Simulation summary

Compound  Theory  Remark  Result
amorphous Zr52Hf37Sc11 oxide  r2SCAN+rVV10  a learned potential made the glass  ρ 6.785 g/cm^3; E-modulus 138 GPa; mean cation coordination number 6.38; avg. bond length 2.114 Å; formation energy per atom -3.70 eV/atom
amorphous Al-Si-Zr-O (cation ratio Al:Si:Zr = 50:35:15)  r2SCAN+rVV10  a learned potential made the glass  ρ 3.111 g/cm^3; E-modulus 109 GPa; mean cation coordination number 4.58; avg. bond length 1.819 Å; formation energy per atom -3.16 eV/atom
amorphous Si-B-O (cation ratio Si:B = 52:48)  r2SCAN with HSE06's shift  a learned potential made the glass  theoretical Tauc band gap 8.29 eV; n(633 nm) 1.464
amorphous Te-Se-Ge (29 at.% Se and 23 at.% Ge, balance Te)  r2SCAN meta-GGA  a learned potential made the glass  static dielectric constant 18.3
amorphous As35Ge15Te50  r2SCAN with HSE06's shift  a learned potential made the glass; this method failed a lab check: Tauc gap, between like materials  theoretical Tauc band gap 0.687 eV
amorphous Ta55Si45 oxide  r2SCAN with HSE06's shift  a learned potential made the glass  theoretical Tauc band gap 5.02 eV; n(633 nm) 1.799
amorphous Al38Hf36La26 oxynitride with 20% N  r2SCAN meta-GGA  a learned potential made the glass  static dielectric constant 18.0
amorphous Si69La25Zr6 oxide  r2SCAN+rVV10  a learned potential made the glass  ρ 3.615 g/cm^3; E-modulus 68.4 GPa; mean cation coordination number 4.86; avg. bond length 1.985 Å; formation energy per atom -3.21 eV/atom
amorphous Si69B24Al7 oxynitride with 23% N  r2SCAN with HSE06's shift  a learned potential made the glass  theoretical Tauc band gap 5.52 eV; n(633 nm) 1.571
amorphous Y63Sc21Zr9Hf7 oxide  r2SCAN with HSE06's shift  a learned potential made the glass  theoretical Tauc band gap 5.41 eV; n(633 nm) 2.028
amorphous Se-Ge-In (38 at.% Ge and 19 at.% In, balance Se)  r2SCAN with HSE06's shift  a learned potential made the glass; this method failed a lab check: Tauc gap, between like materials  theoretical Tauc band gap 0.373 eV
amorphous Hf-La-Si-O (cation ratio Hf:La:Si = 79:14:7)  r2SCAN+rVV10  a learned potential made the glass  ρ 8.322 g/cm^3; E-modulus 117 GPa; mean cation coordination number 6.24; avg. bond length 2.140 Å; formation energy per atom -3.68 eV/atom
amorphous Hf-Sc-O (cation ratio Hf:Sc = 69:31)  r2SCAN meta-GGA  a learned potential made the glass  static dielectric constant 20.6
amorphous Ge-Se-S-Si (30 at.% Se, 21 at.% S and 17 at.% Si, balance Ge)  r2SCAN with HSE06's shift  a learned potential made the glass; this method failed a lab check: Tauc gap, between like materials  theoretical Tauc band gap 1.13 eV
amorphous Sn-Ga-Zn-Hf-O (cation ratio Sn:Ga:Zn:Hf = 63:14:14:9)  r2SCAN meta-GGA  a learned potential made the glass  static dielectric constant 14.4
amorphous Si66Ca18B16 oxynitride with 61% N  r2SCAN+rVV10  a learned potential made the glass  avg. bond length 1.869 Å; formation energy per atom -1.81 eV/atom
amorphous As-Se-Sb (33 at.% Se and 28 at.% Sb, balance As)  r2SCAN+rVV10  a learned potential made the glass  ρ 5.135 g/cm^3; E-modulus 23.0 GPa; ⟨CN⟩ 2.70; avg. bond length 2.593 Å; formation energy per atom -0.0160 eV/atom
amorphous Te-Sb (46 at.% Sb, balance Te)  r2SCAN+rVV10  a learned potential made the glass  ρ 5.893 g/cm^3; E-modulus 20.4 GPa; ⟨CN⟩ 2.75; avg. bond length 2.906 Å; formation energy per atom 0.0166 eV/atom
amorphous Si0.632N0.368:H (32 at.% H, ρ = 2.305 g/cm³)  r2SCAN with HSE06's shift  a learned potential made the glass; this method failed a lab check: refractive index  n(633 nm) 2.483
amorphous In-Zn-Hf-O (cation ratio In:Zn:Hf = 38:34:28)  r2SCAN meta-GGA  a learned potential made the glass  static dielectric constant 17.1
amorphous Hf38.1O33.4N28.5  r2SCAN with HSE06's shift  a learned potential made the glass  theoretical Tauc band gap 3.28 eV; n(633 nm) 2.427
amorphous Sn-Ga-Mg-O (cation ratio Sn:Ga:Mg = 52:29:19)  r2SCAN with HSE06's shift  a learned potential made the glass  n(633 nm) 1.970
amorphous Se-Ge-As (28 at.% Ge and 25 at.% As, balance Se)  r2SCAN meta-GGA  a learned potential made the glass  static dielectric constant 12.1
amorphous Se-Si-Ga (24 at.% Si and 17 at.% Ga, balance Se)  r2SCAN meta-GGA  a learned potential made the glass  static dielectric constant 8.94
amorphous In-W-Sn-O (cation ratio In:W:Sn = 74:20:6)  r2SCAN with HSE06's shift  a learned potential made the glass  theoretical Tauc band gap 3.16 eV; n(633 nm) 2.101
amorphous Zr-Si-Al-O (cation ratio Zr:Si:Al = 53:30:17)  r2SCAN with HSE06's shift  a learned potential made the glass  theoretical Tauc band gap 5.43 eV; n(633 nm) 1.909
amorphous (Hf0.5Si0.34Zr0.16)O2  r2SCAN meta-GGA  a learned potential made the glass  static dielectric constant 12.6
amorphous Si33.2Ti2.7Mg2.3O37.7N24.1  HSE06 hybrid DFT  a learned potential made the glass  theoretical band gap E_g including band-tail states 2.83 eV
amorphous Zr-Si-Mg-O (cation ratio Zr:Si:Mg = 66:27:7)  r2SCAN+rVV10  a learned potential made the glass  ρ 4.569 g/cm^3; E-modulus 111 GPa; mean cation coordination number 5.71; avg. bond length 2.036 Å; formation energy per atom -3.42 eV/atom
amorphous Hf55Ta27Si18 oxide  r2SCAN with HSE06's shift  a learned potential made the glass  theoretical Tauc band gap 5.21 eV; n(633 nm) 1.972
amorphous Se-Te-Ge-In (20 at.% Te, 13 at.% Ge and 8 at.% In, balance Se)  r2SCAN with HSE06's shift  a learned potential made the glass  n(1550 nm) 3.071
amorphous Si26.5Sc9.3O58.4N5.8  HSE06 hybrid DFT  a learned potential made the glass  theoretical band gap E_g including band-tail states 4.84 eV